Relaxed structures from a DFT study of these cases:
- an O vacancy with added N near the interface of Al2O3 on Ga-terminated GaAs(001)
- an O vacancy near the interface of Al2O3 on Ga-terminated GaAs(001)

They can include metastable forms and reference structures, such as a clean host or a free molecule. Learned potentials proposed many of the starting structures, and made any amorphous part.

A periodic cell (Al56As48Ga56H2NO94, charge -1), relaxed in r2SCAN:
257
Lattice="11.3358 0 0 0 11.3358 0 -0.0466 0.1965 31.2178" pbc="T T T"
Ga 8.663 8.704 0.166
Ga 2.573 8.826 0.233
Ga 8.16 2.751 0.268
O 1.72 4.086 0.267
Ga 5.793 5.513 0.329
Ga 0.13 11.259 0.316
Ga 5.268 0.474 0.495
Ga 2.861 2.907 0.991
As 9.817 4.295 1.382
As 1.263 7.156 1.474
As 7.067 7.269 1.49
As 4.105 10.055 1.704
As 9.896 10.061 1.741
As 1.338 1.331 1.917
As 6.966 1.461 1.879
As 4.369 4.445 1.956
Ga 8.463 5.74 2.918
Ga 11.222 2.966 2.99
Ga 2.695 5.845 3.04
Ga 5.612 8.606 3.006
Ga 11.298 8.534 3.053
Ga 8.452 0.044 3.201
Ga 5.702 2.968 3.332
Ga 2.787 11.344 3.297
As 1.332 4.346 4.447
As 9.854 7.122 4.442
As 9.852 1.561 4.506
As 4.168 7.225 4.461
As 7.003 9.955 4.531
As 4.206 1.505 4.61
As 7.14 4.432 4.566
As 1.327 9.921 4.582
Ga 11.264 0.095 5.914
Ga 2.741 2.942 5.939
Ga 11.273 5.745 5.903
Ga 5.598 5.8 5.896
Ga 8.449 8.53 5.912
Ga 5.628 0.073 5.984
Ga 8.48 2.949 5.974
Ga 2.79 8.572 5.976
As 4.196 4.361 7.315
As 1.354 7.151 7.345
As 9.858 9.99 7.312
As 1.345 1.494 7.351
As 7.048 1.518 7.355
As 9.89 4.345 7.374
As 7.015 7.164 7.359
As 4.197 9.997 7.377
Ga 8.466 0.076 8.746
Ga 2.77 0.073 8.783
Ga 5.601 2.931 8.755
Ga 11.273 2.905 8.786
Ga 8.438 5.739 8.778
Ga 2.788 5.76 8.756
Ga 5.617 8.589 8.794
Ga 11.286 8.595 8.763
As 1.375 4.334 10.139
As 4.204 1.492 10.162
As 9.86 1.469 10.193
As 7.02 4.323 10.198
As 4.177 7.185 10.192
As 9.856 7.177 10.164
As 1.364 9.99 10.217
As 7.059 10.014 10.162
Ga 2.758 2.902 11.546
Ga 11.308 5.761 11.55
Ga 5.646 0.079 11.582
Ga 11.284 0.078 11.647
Ga 8.413 2.857 11.619
Ga 5.605 5.778 11.598
Ga 8.457 8.6 11.6
Ga 2.779 8.576 11.683
As 4.16 4.317 12.924
As 9.897 4.308 12.906
As 1.374 1.536 13.012
As 6.993 7.241 13
As 4.255 10.041 13.023
As 7.003 1.449 13.086
As 1.33 7.121 13.056
As 9.893 9.954 13.051
Ga 8.491 5.768 14.225
Ga 2.851 0.158 14.413
Ga 5.495 2.931 14.399
Ga 11.275 2.965 14.426
Ga 2.76 5.638 14.419
Ga 5.593 8.625 14.549
Ga 8.448 11.305 14.487
Ga -0.015 8.581 14.553
As 7.029 4.406 15.557
As 9.903 1.454 15.795
As 9.84 6.992 15.805
As 4.109 7.104 15.777
As 1.646 9.942 15.783
As 1.341 4.287 15.939
As 4.114 1.631 15.965
As 7.108 9.94 16.071
Ga 8.239 2.845 16.881
Ga 0.271 0.148 16.985
Ga 5.693 5.794 17.034
Ga 5.794 0.365 17.196
Ga 0.233 5.998 17.344
Ga 8.264 8 17.347
Ga 2.717 8.219 17.517
Ga 2.372 2.716 17.59
N 0.971 7.642 17.811
O 6.978 1.753 17.872
O 6.678 7.177 17.934
H 5.046 4.775 18.035
O 1.275 1.267 18.196
O 8.681 3.662 18.453
O 11.118 10.458 18.453
O 4.277 8.368 18.637
O 4.761 11.176 18.653
O 9.466 8.04 18.845
Al 11.22 8.718 18.781
O 11.251 5.008 18.908
O 2.834 3.862 19.003
O 2.205 10.054 19.381
Al 7.532 2.413 19.491
Al 5.838 7.635 19.537
Al 1.068 11.35 19.601
Al 10.015 3.852 19.676
Al 3.862 9.712 19.758
Al 5.215 0.71 20.066
O 6.374 3.763 20.085
Al 4.39 3.982 20.089
Al 1.363 4.728 20.111
O 4.971 6.071 20.235
O 6.922 0.722 20.299
O 9.118 2.291 20.317
O 1.897 6.551 20.303
O 0.324 3.15 20.387
O 7.384 6.913 20.375
O 6.109 9.278 20.462
Al 8.921 7.708 20.552
O -0.031 8.575 20.596
O 4.368 2.167 20.66
Al 7.214 5.211 20.793
O 10.898 11.297 20.817
O 9.033 4.889 20.864
Al 3.488 6.665 21.027
O 1.844 0.928 21.06
O 8.757 9.373 21.132
O 3.818 8.423 21.156
Al 7.347 10.488 21.206
O 4.29 10.965 21.175
O 3.131 4.624 21.283
Al 9.734 1.136 21.384
Al 0.591 7.066 21.403
Al 10.429 9.792 21.588
Al 0.896 2.239 21.732
O 0.306 5.287 21.663
Al 3.416 1.125 21.787
O 9.876 7.13 22.061
O 8.548 0.26 22.242
Al 5.018 9.285 22.198
Al 9.982 5.267 22.388
O 6.748 5.215 22.521
O 10.754 1.851 22.664
O 6.466 10.331 22.849
O 2.125 2.808 22.879
O 3.537 6.54 22.916
Al 2.967 4.505 23.046
O 1.05 7.684 23.021
O 6.021 7.878 23.033
O 6.665 2.124 23.263
O 9.013 3.868 23.334
Al 5.385 6.192 23.32
O 10.744 9.695 23.336
O 3.977 0.861 23.448
Al 7.224 3.809 23.505
O 4.62 4.371 23.634
O 3.713 9.417 23.589
Al 7.642 0.36 23.76
Al 10.643 7.624 23.817
Al 2.652 7.922 23.776
Al 9.83 2.477 24.033
O 10.63 5.831 24.035
Al 7.117 8.881 24.072
O 1.485 0.714 24.299
Al 5.319 1.644 24.266
Al 0.369 10.695 24.47
Al 3.067 10.904 24.451
Al 1.53 2.605 24.636
O 2.018 4.487 24.594
O 8.226 10.207 24.584
O 8.763 7.822 24.685
O 8.743 1.409 24.858
O 11.148 3.1 24.998
O 1.747 9.714 25.021
O 5.291 6.291 25.081
O 6.4 0.518 25.214
O 6.808 4.217 25.161
Al 4.994 4.464 25.41
Al 10.882 4.827 25.41
O 4.668 2.656 25.527
O 2.334 7.209 25.476
Al 9.471 9.395 25.496
O 11.009 8.171 25.578
O 6.098 8.967 25.62
O 10.598 10.791 25.827
O 3.969 11.4 25.941
Al 2.248 5.494 26.04
Al 1.326 8.481 26.223
O 9.393 5.139 26.344
Al 5.849 7.345 26.337
Al 7.776 1.169 26.423
O 2.025 2.324 26.395
Al 5.634 10.536 26.363
Al 8.963 7.112 26.497
Al 3.695 1.734 26.608
Al 7.6 4.584 26.707
O 3.755 4.881 26.669
O 0.624 5.263 26.765
O 7.338 6.517 26.816
O 7.92 2.798 27.056
O 8.872 8.927 27.1
O 4.613 7.243 27.592
Al 10.529 11.095 27.554
O 6.667 11.506 27.618
O 9.065 0.691 27.813
Al 0.86 2.308 27.785
O 6.059 4.539 27.812
O 2.08 9.026 27.756
O 4.824 9.848 27.848
O 0.693 0.563 28.025
O 10.676 3.171 28.006
O 9.937 6.928 28.003
Al 10.407 5.19 28.104
O 4.35 1.691 28.223
Al 4.519 5.548 28.273
Al 9.014 2.67 28.441
Al 3.74 8.549 28.387
O 11.002 9.71 28.517
O 8.643 4.526 28.776
Al 9.651 8.558 28.764
Al 4.84 11.327 28.767
Al 1.42 10.362 28.915
O 1.857 2.842 29.137
O 3.064 5.37 29.162
Al 7.695 11.464 29.217
Al 6.965 4.876 29.298
O 3.023 11.298 29.292
Al 3.138 1.724 29.54
O 0.112 5.362 29.587
O 5.707 6.063 29.738
O 8.419 9.848 29.717
Al 1.719 4.58 29.809
O 8.286 1.855 29.887
O 3.511 8.48 30.067
O 6.011 11.457 30.089
H 10.772 0.964 30.402
O 9.784 7.734 30.474
O 1.174 10.148 30.703
O 6.894 4.225 30.928
O 3.942 1.975 31.063
Ga 10.859 6.269 31.141

A periodic cell (Al56As48Ga56H2NO94, charge -1), relaxed in r2SCAN:
257
Lattice="11.3358 0 0 0 11.3358 0 -0.0466 0.1965 31.2178" pbc="T T T"
Ga 8.664 8.703 0.163
Ga 2.575 8.827 0.237
Ga 8.163 2.752 0.264
O 1.704 4.069 0.276
Ga 5.799 5.507 0.32
Ga 0.131 11.257 0.315
Ga 5.272 0.475 0.501
Ga 2.858 2.902 1
As 9.817 4.297 1.38
As 1.262 7.156 1.473
As 7.066 7.268 1.485
As 4.106 10.056 1.707
As 9.895 10.061 1.74
As 1.335 1.327 1.922
As 6.969 1.467 1.881
As 4.37 4.448 1.949
Ga 8.462 5.741 2.914
Ga 11.22 2.966 2.987
Ga 2.695 5.845 3.035
Ga 5.612 8.604 3.003
Ga 11.297 8.534 3.051
Ga 8.451 0.045 3.199
Ga 5.699 2.972 3.33
Ga 2.786 11.342 3.299
As 1.33 4.347 4.442
As 9.851 7.123 4.44
As 9.849 1.562 4.504
As 4.167 7.225 4.459
As 7.001 9.956 4.528
As 4.204 1.508 4.607
As 7.137 4.435 4.564
As 1.324 9.919 4.582
Ga 11.261 0.097 5.911
Ga 2.737 2.944 5.935
Ga 11.27 5.745 5.898
Ga 5.595 5.802 5.894
Ga 8.446 8.532 5.908
Ga 5.625 0.074 5.979
Ga 8.476 2.95 5.971
Ga 2.787 8.571 5.973
As 1.34 1.496 7.347
As 4.191 4.364 7.312
As 1.351 7.152 7.341
As 9.855 9.992 7.31
As 7.043 1.52 7.352
As 9.885 4.348 7.37
As 7.012 7.168 7.355
As 4.193 9.999 7.373
Ga 8.46 0.078 8.742
Ga 5.596 2.935 8.75
Ga 2.765 0.075 8.777
Ga 11.267 2.908 8.78
Ga 8.434 5.743 8.773
Ga 2.782 5.761 8.753
Ga 5.614 8.594 8.789
Ga 11.284 8.597 8.758
As 1.367 4.336 10.135
As 4.197 1.497 10.156
As 9.853 1.474 10.188
As 7.016 4.328 10.192
As 4.173 7.188 10.185
As 9.853 7.18 10.158
As 1.36 9.994 10.213
As 7.054 10.019 10.161
Ga 2.747 2.902 11.541
Ga 11.3 5.764 11.545
Ga 5.64 0.091 11.576
Ga 11.276 0.084 11.638
Ga 8.407 2.862 11.614
Ga 5.599 5.782 11.592
Ga 8.455 8.603 11.594
Ga 2.78 8.58 11.675
As 4.152 4.317 12.916
As 9.889 4.311 12.906
As 1.36 1.54 13.01
As 1.327 7.125 13.045
As 6.992 7.242 12.992
As 9.882 9.967 13.043
As 4.251 10.053 13.015
As 6.991 1.464 13.084
Ga 8.475 5.761 14.227
Ga 2.834 0.158 14.407
Ga 5.48 2.942 14.405
Ga 11.265 2.97 14.428
Ga 2.751 5.635 14.406
Ga -0.014 8.596 14.528
Ga 5.613 8.653 14.528
Ga 8.438 11.324 14.48
As 7.009 4.412 15.576
As 4.139 7.103 15.725
As 9.886 1.467 15.8
As 9.835 7.014 15.774
As 1.644 9.934 15.779
As 1.338 4.292 15.942
As 4.096 1.629 15.963
As 7.11 9.959 16.065
Ga 8.191 2.824 16.896
Ga 0.253 0.139 16.966
Ga 5.702 5.841 17.051
Ga 5.751 0.344 17.206
Ga 0.198 6.016 17.303
Ga 8.306 8.037 17.344
Ga 2.759 8.14 17.462
Ga 2.351 2.694 17.586
N 1.018 7.605 17.83
O 6.93 1.734 17.885
O 6.687 7.255 17.902
H 5 4.898 18.082
O 1.261 1.252 18.183
O 11.091 10.465 18.433
O 8.587 3.665 18.464
O 4.702 11.12 18.638
O 4.239 8.345 18.667
O 9.533 8.062 18.807
Al 11.297 8.736 18.778
O 11.168 5.006 18.856
O 2.785 3.783 19.072
O 2.086 10.004 19.448
Al 7.464 2.405 19.512
Al 5.918 7.715 19.538
Al 1.019 11.369 19.598
Al 9.909 3.875 19.682
Al 3.724 9.612 19.818
Al 1.241 4.723 20.023
Al 5.197 0.557 20.081
Al 4.36 3.742 20.118
O 6.274 3.743 20.089
O 6.897 0.685 20.31
O 9.062 2.289 20.32
O 5.19 6.215 20.322
O 1.972 6.441 20.325
O 7.479 6.982 20.314
O 0.265 3.147 20.356
Al 9.015 7.723 20.528
O 6.11 9.297 20.499
O 11.304 8.529 20.598
O 4.353 2.021 20.66
Al 7.031 5.324 20.756
O 10.877 11.299 20.803
O 8.945 4.908 20.856
O 1.813 0.94 21.049
Al 3.596 6.567 21.036
O 8.789 9.387 21.11
O 3.773 8.367 21.207
Al 7.371 10.478 21.235
O 4.22 10.872 21.199
O 3.415 4.624 21.333
Al 9.718 1.144 21.377
Al 0.661 7.045 21.397
O 0.25 5.294 21.592
Al 10.451 9.788 21.587
Al 0.882 2.27 21.712
Al 3.378 1.049 21.805
O 9.859 7.146 22.092
Al 5.014 9.261 22.21
O 8.548 0.263 22.251
Al 9.924 5.286 22.36
O 6.735 5.239 22.527
O 10.748 1.865 22.646
O 2.133 2.833 22.842
O 6.466 10.327 22.862
O 3.571 6.494 22.956
O 1.079 7.664 23.015
Al 3.062 4.485 23.067
O 6.021 7.878 23.064
O 6.669 2.128 23.267
O 9.004 3.876 23.325
O 10.775 9.699 23.329
Al 5.41 6.189 23.374
O 3.984 0.857 23.46
Al 7.212 3.824 23.495
O 3.719 9.404 23.615
O 4.681 4.331 23.718
Al 7.645 0.364 23.768
Al 10.653 7.609 23.803
Al 2.683 7.892 23.765
Al 9.827 2.49 24.022
O 10.647 5.818 24.01
Al 7.123 8.882 24.089
O 1.496 0.725 24.276
Al 5.326 1.659 24.276
Al 0.38 10.708 24.471
Al 3.078 10.894 24.474
Al 1.542 2.612 24.619
O 2.056 4.473 24.587
O 8.241 10.207 24.582
O 8.766 7.82 24.699
O 8.753 1.414 24.859
O 11.159 3.103 24.98
O 5.319 6.286 25.13
O 1.749 9.739 25.051
O 6.409 0.516 25.217
O 6.856 4.227 25.171
Al 10.896 4.829 25.394
Al 5.048 4.453 25.489
O 2.347 7.209 25.472
Al 9.486 9.393 25.493
O 4.716 2.642 25.582
O 11.021 8.165 25.566
O 6.117 8.97 25.644
O 10.604 10.794 25.824
Al 2.265 5.49 26.027
O 3.978 11.397 25.957
Al 1.337 8.479 26.22
O 9.419 5.148 26.341
Al 7.784 1.173 26.423
O 2.035 2.319 26.386
Al 5.876 7.352 26.374
Al 5.645 10.54 26.375
Al 8.987 7.119 26.5
Al 3.702 1.728 26.624
Al 7.641 4.589 26.716
O 3.753 4.878 26.695
O 0.642 5.258 26.751
O 7.367 6.525 26.853
O 7.932 2.797 27.061
O 8.895 8.934 27.103
O 6.677 0.176 27.624
O 4.619 7.246 27.609
Al 10.538 11.094 27.551
O 9.076 0.693 27.817
Al 0.87 2.308 27.777
O 6.059 4.545 27.79
O 2.087 9.02 27.761
O 4.835 9.85 27.862
O 0.702 0.564 28.022
O 10.688 3.174 28.002
O 9.969 6.934 28.001
Al 10.431 5.193 28.09
O 4.353 1.688 28.242
Al 4.517 5.552 28.286
Al 9.029 2.666 28.44
Al 3.746 8.553 28.396
O 11.013 9.715 28.522
O 8.646 4.531 28.755
Al 9.666 8.559 28.765
Al 4.845 11.327 28.781
Al 1.425 10.36 28.917
O 1.862 2.839 29.136
O 3.085 5.36 29.206
Al 7.704 11.467 29.218
Al 6.97 4.877 29.281
O 3.026 11.293 29.302
Al 3.137 1.72 29.551
O 0.123 5.36 29.584
O 5.719 6.063 29.731
O 8.427 9.85 29.718
Al 1.724 4.571 29.82
O 8.298 1.858 29.889
O 3.518 8.479 30.077
O 6.021 11.459 30.098
H 10.776 0.965 30.402
O 9.788 7.733 30.474
O 1.175 10.146 30.707
O 6.9 4.223 30.913
O 3.94 1.971 31.075
Ga 10.863 6.267 31.136

A periodic cell (Al56As48Ga56H2NO94, charge +1), relaxed in r2SCAN:
257
Lattice="11.3358 0 0 0 11.3358 0 -0.0466 0.1965 31.2178" pbc="T T T"
Ga 8.655 8.688 0.154
Ga 2.575 8.808 0.231
Ga 8.159 2.733 0.262
O 1.725 4.07 0.261
Ga 5.788 5.484 0.325
Ga 0.124 11.233 0.315
Ga 5.262 0.452 0.495
Ga 2.848 2.881 0.995
As 9.812 4.272 1.382
As 1.257 7.132 1.471
As 7.057 7.242 1.489
As 4.096 10.03 1.712
As 9.885 10.032 1.741
As 1.323 1.304 1.924
As 6.961 1.437 1.875
As 4.363 4.415 1.957
Ga 8.443 5.703 2.912
Ga 11.199 2.93 2.991
Ga 2.677 5.805 3.031
Ga 11.275 8.494 3.045
Ga 5.592 8.566 3.003
Ga 8.43 11.341 3.194
Ga 5.684 2.928 3.329
Ga 2.763 11.304 3.301
As 9.831 7.079 4.447
As 9.826 1.516 4.511
As 1.311 4.305 4.45
As 4.143 7.178 4.466
As 6.981 9.914 4.533
As 4.186 1.462 4.614
As 7.118 4.388 4.573
As 1.297 9.87 4.587
Ga 11.225 0.037 5.909
Ga 2.709 2.889 5.931
Ga 5.561 5.742 5.891
Ga 11.24 5.69 5.899
Ga 8.413 8.476 5.904
Ga 8.444 2.892 5.973
Ga 2.749 8.509 5.974
Ga 5.596 11.354 5.98
As 1.309 1.432 7.347
As 4.16 4.298 7.328
As 9.815 9.931 7.323
As 7.01 1.459 7.372
As 9.855 4.285 7.378
As 1.32 7.078 7.366
As 6.973 7.108 7.36
As 4.151 9.941 7.374
Ga 11.226 2.825 8.769
Ga 5.554 2.863 8.762
Ga 2.74 5.665 8.774
Ga 8.389 5.671 8.76
Ga 5.551 8.518 8.774
Ga 11.238 8.526 8.753
Ga 2.725 11.347 8.772
Ga 8.409 11.336 8.755
As 4.15 1.413 10.189
As 9.817 1.396 10.202
As 1.332 4.204 10.169
As 6.975 4.261 10.206
As 4.123 7.113 10.205
As 9.803 7.104 10.158
As 1.319 9.926 10.217
As 6.965 9.942 10.17
Ga 11.249 5.659 11.503
Ga 2.707 2.771 11.61
Ga 8.355 2.775 11.601
Ga 5.549 5.704 11.595
Ga 8.36 8.509 11.555
Ga 5.567 11.341 11.612
Ga 11.239 11.335 11.636
Ga 2.704 8.497 11.667
As 9.857 4.212 12.889
As 4.096 4.251 12.943
As 1.254 7.023 13.02
As 6.942 7.159 13.021
As 9.764 9.909 12.99
As 1.325 1.353 13.145
As 6.937 1.385 13.095
As 4.186 9.912 13.091
Ga 8.392 5.607 14.19
Ga 5.411 2.838 14.394
Ga 11.248 2.924 14.424
Ga 2.705 5.595 14.411
Ga 11.028 8.362 14.355
Ga 8.388 11.264 14.483
Ga 5.605 8.571 14.594
Ga 2.881 11.331 14.571
As 6.932 4.316 15.569
As 9.848 1.439 15.763
As 9.672 6.904 15.781
As 4.103 7.021 15.811
As 1.306 4.287 15.942
As 1.134 9.506 15.938
As 4.07 1.567 16.042
As 7.082 9.934 16.117
Ga 8.241 2.851 16.892
Ga 0.143 0.166 17.014
Ga 5.724 5.752 17.104
Ga 0.146 6.078 17.198
Ga 5.817 0.383 17.277
Ga 8.236 8.024 17.364
N 1.023 8.05 17.472
Ga 2.352 2.744 17.61
Ga 2.917 7.985 17.708
O 7 1.779 17.906
O 6.674 7.173 17.965
O 1.261 1.267 18.133
H 5.066 4.746 18.112
O 8.745 3.741 18.397
O 11.042 10.574 18.535
O 4.358 8.449 18.701
O 4.77 11.238 18.726
O 11.3 5.232 18.85
O 9.53 8.062 18.8
Al 11.215 8.857 18.787
O 2.852 3.935 18.972
O 2.199 10.091 19.363
Al 7.556 2.442 19.521
Al 10.057 3.938 19.619
Al 5.904 7.681 19.605
Al 1.094 11.421 19.613
Al 3.866 9.816 19.813
Al 1.421 4.836 20.049
Al 5.221 0.794 20.143
O 6.444 3.828 20.081
Al 4.435 4.074 20.081
O 4.99 6.141 20.232
O 1.946 6.694 20.173
O 6.937 0.786 20.33
O 9.175 2.332 20.257
O 0.364 3.269 20.264
O 7.452 6.955 20.376
Al 8.991 7.752 20.542
O 6.147 9.331 20.478
O 0.003 8.635 20.559
O 4.399 2.28 20.69
O 9.115 4.941 20.838
Al 7.303 5.249 20.808
O 10.968 11.357 20.864
O 1.884 1.066 20.964
Al 3.514 6.738 21.041
O 8.807 9.424 21.085
O 3.127 4.739 21.242
O 3.841 8.498 21.169
Al 7.387 10.535 21.216
O 4.268 11.058 21.213
Al 9.774 1.198 21.367
Al 0.635 7.142 21.378
Al 0.922 2.366 21.643
O 0.394 5.362 21.604
Al 10.459 9.854 21.601
Al 3.394 1.279 21.84
O 9.952 7.175 22.029
O 8.61 0.298 22.23
Al 5.057 9.338 22.233
Al 10.06 5.31 22.374
O 6.805 5.265 22.514
O 10.795 1.995 22.588
O 2.207 2.829 22.803
O 6.51 10.384 22.843
O 3.576 6.594 22.907
Al 3.02 4.565 23.024
O 1.111 7.741 22.985
O 6.067 7.921 23.024
O 6.713 2.166 23.258
O 9.056 3.928 23.313
Al 5.435 6.235 23.324
O 10.79 9.717 23.33
O 4.014 0.924 23.466
Al 7.266 3.853 23.507
O 4.671 4.422 23.606
O 3.771 9.46 23.604
Al 7.696 0.391 23.759
Al 10.701 7.666 23.815
Al 2.694 7.978 23.792
Al 9.871 2.529 24.009
O 10.709 5.866 24.003
Al 7.17 8.898 24.089
O 1.516 0.743 24.253
Al 5.377 1.676 24.278
Al 0.415 10.716 24.474
Al 3.116 10.948 24.455
Al 1.578 2.629 24.609
O 2.069 4.5 24.555
O 8.282 10.229 24.565
O 8.809 7.842 24.671
O 8.804 1.441 24.834
O 11.198 3.139 24.96
O 1.799 9.739 25.013
O 5.322 6.333 25.076
O 6.457 0.543 25.208
O 6.846 4.263 25.153
Al 5.035 4.502 25.408
Al 10.909 4.859 25.395
O 4.716 2.697 25.524
O 2.363 7.232 25.46
Al 9.515 9.415 25.5
O 11.058 8.206 25.561
O 6.144 8.994 25.621
O 10.641 10.812 25.825
O 4.019 11.44 25.938
Al 2.277 5.512 26.018
Al 1.367 8.506 26.226
O 9.421 5.169 26.316
Al 5.879 7.373 26.349
Al 7.824 1.184 26.418
O 2.059 2.342 26.369
Al 5.674 10.561 26.371
Al 8.988 7.128 26.496
Al 3.738 1.775 26.608
Al 7.633 4.605 26.713
O 3.78 4.906 26.65
O 0.659 5.282 26.739
O 7.365 6.54 26.817
O 7.951 2.816 27.035
O 8.904 8.94 27.089
O 6.704 0.187 27.612
O 4.637 7.259 27.592
Al 10.564 11.116 27.555
O 9.1 0.713 27.797
Al 0.887 2.326 27.765
O 6.076 4.557 27.792
O 2.11 9.043 27.755
O 4.849 9.863 27.842
O 0.727 0.581 28.018
O 10.7 3.192 27.982
O 9.975 6.944 27.989
Al 10.432 5.203 28.094
O 4.369 1.704 28.229
Al 4.533 5.561 28.27
Al 9.04 2.679 28.428
Al 3.767 8.563 28.392
O 11.026 9.726 28.514
O 8.653 4.542 28.745
Al 9.676 8.569 28.762
Al 4.846 11.336 28.772
Al 1.442 10.372 28.919
O 1.878 2.854 29.122
O 3.072 5.38 29.148
Al 7.707 11.47 29.217
Al 6.974 4.875 29.29
O 3.04 11.304 29.293
Al 3.148 1.731 29.539
O 0.124 5.362 29.584
O 5.71 6.052 29.738
O 8.435 9.85 29.71
Al 1.735 4.584 29.806
O 8.301 1.861 29.872
O 3.53 8.485 30.07
O 6.022 11.457 30.089
H 10.765 0.939 30.402
O 9.786 7.726 30.467
O 1.186 10.14 30.704
O 6.903 4.213 30.917
O 3.937 1.958 31.074
Ga 10.857 6.259 31.136
